{"formula": "clean C54-TiSi₂(001)", "case": "H2O adsorbed on a full inhibitor layer of acetic acid (bound by AcOH → C2H3O2* + H*; 3.2 per nm²), A = 1.57 nm² per cell", "xc": "r²SCAN+rVV10", "remark": "includes a rearrangement of the surface; the slab has a lower form", "d(O_ads–Ti_surf), shortest [angstrom]": 2.25, "d(H_ads–O_surf), shortest [angstrom]": 1.92, "net molecular charge in the adsorbed state (Bader partitioning) [e]": -0.01}
{"formula": "clean (100) surface of TiN", "case": "Mo(CO)6 adsorbed on a full inhibitor layer of 3-hexyne (bound by hexyne → C6H9* + ½ H2; 2.8 per nm²), A = 1.78 nm² per cell", "xc": "r²SCAN+rVV10", "remark": "its electronic state is in doubt", "d(O_ads–Ti_surf), shortest [angstrom]": 2.62, "elevation of the precursor's Mo above the highest non-hydrogen atom of the undisturbed layer [angstrom]": 0.8, "net molecular charge in the adsorbed state (Bader partitioning) [e]": -0.09}